r²SCAN predicts that Ga$_5$PAs$_3$Sb (space group R3m) has a V/N of 23.4 Å^3/atom.

SG4 predicts that Sb substituting for Ta in C40 TaSi2 (space group P6422) (11.1% Sb) has a DOS within ~0.4 eV of E$_F$ of 0.317 states/eV per atom.

SevenNet-l3i5 (machine-learned potential) gives Zn substituting for Au (ZnAu) (4-fold site) in BaAu$_3$Ge (space group C2/m) (on 1 of 18 sublattice sites) a ΔE$_{sub}$ of 0.29 eV.

r²SCAN gives a neutral missing K atom (VK) in ordered K$_{0.4}$Li$_{0.6}$I (space group C2/m) (30-atom cell, μ$_i$ = μ$_i$(pure element)) a formation energy E$_f$ of 4.46 eV.

r2SCAN+rVV10 gives Sb substituting for Ga (SbGa) in β-GaS (space group P6$_3$/mmc) (on 1 of 16 sublattice sites) a ΔE$_{sub}$ of 2.83 eV.

r²SCAN gives S substituting for I (SI) (4-fold site) in EuI$_2$ (space group P2$_1$/c) (on 1 of 16 sublattice sites) a net spin magnetisation per cell of 55 μB and a largest atomic spin magnetic moment of 6.909 μB.

r2SCAN+D3(BJ)-ATM predicts that Zn2AgLiPd2Ba2 (space group Pm) has a V/N of 24.3 Å^3/atom.

PET-OMat-S (machine-learned potential) predicts that RhCo$_5$Ni$_2$ (space group Pmmn) has an E$_{form}$ of 0.00 eV/atom.

HSE predicts that Si substituting for P (SiP) (site 1 of 4) in ordered AlP$_{0.625}$Sb$_{0.375}$ (space group Amm2) (on 1 of 20 sublattice sites) has a theoretical energy of the lowest unoccupied state relative to the highest occupied state of 0.000 eV.

r²SCAN gives Sr$_2$P$_2$O$_7$ (110) (space group C2/m) (17.0 Å thin film) an E$_{surf}$ of 0.56 J/m².

r2SCAN+D3(BJ)-ATM gives a neutral missing Se atom (VSe) in Mg$_2$Cd$_2$S$_3$Se (space group Cmmm) (32-atom cell, μ$_i$ = μ$_i$(pure element)) a formation energy E$_f$ of 3.13 eV.

WC gives ordered CoAl$_{1.5}$Ga$_{0.5}$ (space group Pn$\bar{3}$m) (remark: doubtful: it includes the strain energy of another functional's geometry) a ΔE$_{mix}$ vs. Fm$\bar{3}$m CoAl$_2$ and Fm$\bar{3}$m CoGa$_2$ of -1.820 meV per atom.

r²SCAN predicts that the (100) surface of SrPdCuGe2 (space group I-4m2) (6.5 Å film) has an average distance from each atom to its closest neighbor of 2.588 Å, a geometric slab thickness excluding atomic radii of 4.676 Å and a shortest interatomic distance d$_{min}$ of 2.392 Å.

AM05 predicts that ScZrS (space group P4/nmm) has a DOS within ~0.2 eV of E$_F$ of 0.704 states/eV per atom.

GGA-PBEsol predicts that Co$_2$Pt$_2$Ni$_4$Si$_3$Ge (space group I4mm) has a V/N of 12.0 Å^3/atom.

GGA-PBEsol gives the (010) surface of Pd2Au3Sn2 (space group C2/m) (8.7 Å film) an average distance from each atom to its closest neighbor of 2.719 Å, a geometric slab thickness excluding atomic radii of 6.861 Å and a shortest interatomic distance d$_{min}$ of 2.615 Å.

HSE predicts that ordered ScAs$_{0.5}$Sb$_{0.5}$ (110) (space group P4/mmm) (16.9 Å thin film) (remark: doubtful: it includes the strain energy of another functional's geometry) has an E$_{surf}$ of 0.55 J/m².

BEEF-vdW gives Te substituting for Mg (TeMg) in ringwoodite (Mg$_2$SiO$_4$) (on 1 of 8 sublattice sites) (remark: doubtful: it includes the strain energy of another functional's geometry) a ΔE$_{sub}$ of 7.88 eV.

GGA-PBEsol gives Sn substituting for As (SnAs) in Rb$_2$NaAs (space group P6$_3$/mmc) (on 1 of 8 sublattice sites) (remark: doubtful: the moment doesn't fit the electron count, so bands are partly filled on this k-mesh) a net spin magnetisation per cell of 1.25 μB and a largest atomic spin magnetic moment of 0.436 μB.

MACE-MPA-0 (machine-learned potential) predicts that a neutral missing H atom (VH) in Rb$_2$ZnAsH (space group P2$_1$/m) (30-atom cell, μ$_i$ = μ$_i$(pure element)) has a formation energy E$_f$ of 0.91 eV.

DD-RSH-CAM predicts that GaAl$_5$N$_5$P (space group R3) has a theoretical widest band gap in the vicinity of the Fermi level of 3.593 eV and a theoretical energy of the lowest unoccupied state relative to the highest occupied state of 3.593 eV.

HSE predicts that KNaPdS$_2$ (010) (space group Cmc2$_1$) (11.0 Å thin film) has a CBM depth below vacuum of 2.96 eV.

r²SCAN predicts that ordered Ba$_2$As$_{0.5}$P$_{0.5}$ (101) (space group P4/mmm) (13.2 Å thin film) has an E$_{vac}$ − E$_F$ of 2.06 eV.

rVV10 predicts that Se substituting for S (site 5 of 8) in TaNb2WS8 (space group R3m) (1 in 24) has a ΔE$_{sub}$ of 0.66 eV.

r2SCAN+D3(BJ) predicts that NaTaOCl$_4$ (space group C2/m) has a m$_e$* of 1.21 m_e.

BEEF-vdW gives a neutral missing Ir atom (VIr) (site 1 of 3) in Y$_2$MnIr$_4$Si$_3$ (space group P$\bar{4}$m2) (30-atom cell, μ$_i$ = μ$_i$(pure element)) (remark: not the ground state; doubtful: it includes the strain energy of another functional's geometry) a formation energy E$_f$ of 2.67 eV.

HSE gives Ta$_2$VO$_6$ (11$\bar{2}$0) (space group P$\bar{3}$1m) (10.3 Å thin film) a magnetic moment per atom of 0.33 μ_B/atom.

LAK predicts that Al5As3Se3 (space group Pmm2) has an E$_{form}$ of -0.75 eV/atom.

HSE gives Pt substituting for Nb (12-fold site) in Nb5Se4 (space group I4/m) (6.67% Pt) a DOS within ~0.4 eV of E$_F$ of 0.397 states/eV per atom.

r²SCAN predicts that a neutral Zr-on-Hf antisite defect (ZrHf) (site 1 of 2) in Al$_4$Hf$_2$ZrC$_6$ (space group R3m) (simulation box of 52 atoms) has a DOS within ~0.4 eV of E$_F$ of 0.120 states/eV per atom.

PBEsol+DMFT predicts that Co substituting for Fe (CoFe) in LaCrFeP$_2$ (space group I$\bar{4}$m2) (on 1 of 5 sublattice sites) has a highest long-lived on-site d-electron moment in the paramagnetic (PM) phase of 1.536 μB and a maximum instantaneous local moment of a d shell of 2.446 μB.

r²SCAN predicts that CaTaGe (101) (space group P4/nmm) (14.3 Å thin film) has an average distance from each atom to its closest neighbor of 2.785 Å, a geometric slab thickness excluding atomic radii of 13.39 Å and a shortest interatomic distance d$_{min}$ of 2.572 Å.